At the r2SCAN level, the (20-21) surface of PrRh6Ge4 (P-6m2) shows a surface energy of 1.65 J/m².
At the r2SCAN level, Ti2V2Ni(105) (I4/mmm, #139) (NM calculation) shows a surface energy of 2.33 J/m².
According to r2SCAN, the (210) surface of InGa3N4 (Pmn21) has a surface energy of 1.69 J/m².
At the r2SCAN level, Ta3Cr8Al(10-10) (P3m1, #156) (NM calculation) shows a surface energy of 3.22 J/m².
According to r2SCAN, the (22-1) surface of Li3Mg8Ag (C2/m) has a surface energy of 0.83 J/m².
According to r2SCAN, fergusonite lanthanum niobate(24-1) (C2/c, #15) has a surface energy of 1.01 J/m².
According to r2SCAN, K4TeO5(110) (I4, #79) has a surface energy of 0.36 J/m².
At the r2SCAN level, CaAg10Al2(011) (Fmmm, #69) shows a surface energy of 0.95 J/m².
According to r2SCAN, ThPtGa(11-20) (P-62m, #189) has a surface energy of 1.43 J/m².
At the r2SCAN level, ZrCoP(210) (Pnma, #62) (NM calculation) shows a surface energy of 1.94 J/m².
At the r2SCAN+D4 level, Ge2SiP3(20-1) (C2/m, #12) shows a surface energy of 0.13 J/m².
According to r2SCAN, the (001) surface of ScMn2Ga5 (I4/mmm) has a surface energy of 1.29 J/m².